Mo3Ta4 (space group P6/mmm, #191) / DFT (PBEsol) / electron-phonon resistivity at 300 K 45.5 μΩ cm
SrAg2Al3 (space group P6/mmm) / r2SCAN meta-GGA / electron-phonon resistivity at 300 K 11.2 μΩ cm
Al4Cu2Rh (space group I4/mmm, #139) / DFT (PBEsol) / electron-phonon resistivity at 300 K 12.9 μΩ cm
Zr2SbS (space group R3m, #160), at the lattice parameters of Ti2SbS / r2SCAN meta-GGA / electron-phonon resistivity at 300 K 18.0 μΩ cm
HfZr4MoN6 (space group P3m1) / r2SCAN meta-GGA / electron-phonon resistivity at 300 K 133.8 μΩ cm
PdZr2Si2 (space group Immm, #71) / r2SCAN meta-GGA / electron-phonon resistivity at 300 K 20.4 μΩ cm
Cu2Ag (space group I4/mmm, #139) / DFT (PBEsol) / electron-phonon resistivity at 300 K 2.4 μΩ cm
ZrSi (space group Fm-3m) / r2SCAN meta-GGA / electron-phonon resistivity at 300 K 31.6 μΩ cm [measured: ZrSi (B27, Pnma): resistivity 49.4 μΩ cm]
IrV2C (space group R-3m, #166) / DFT (PBEsol) / electron-phonon resistivity at 300 K 21.6 μΩ cm
Al2Ti6C (space group P-62m, #189), at the lattice parameters of Ti6Ga2C / DFT (PBEsol) / electron-phonon resistivity at 300 K 54.5 μΩ cm
TaNbW2 (space group Fm-3m) / r2SCAN meta-GGA / electron-phonon resistivity at 300 K 6.3 μΩ cm
ZnIr3W2 (space group P4/mmm, #123) / r2SCAN meta-GGA / electron-phonon resistivity at 300 K 9.2 μΩ cm